Calculated properties

With r2SCAN+U, we obtain for LuCuB5O10 (space group Ibam) a calculated lowest direct bandgap of 2.84 eV.
Calculations on C17H13BF2N2O (space group P-1) with HSE06 yield a calculated lowest direct bandgap of 2.51 eV and a calculated band gap in the presence of spin-orbit coupling of 2.48 eV.
With HSE06, we obtain for CsIn3O5 (space group Pnma) a calculated lowest direct bandgap of 3.12 eV and a calculated band gap in the presence of spin-orbit coupling of 3.07 eV.
With HSE06, we obtain for Ni4GeVO8 (space group I-4m2) a calculated lowest direct bandgap of 2.76 eV.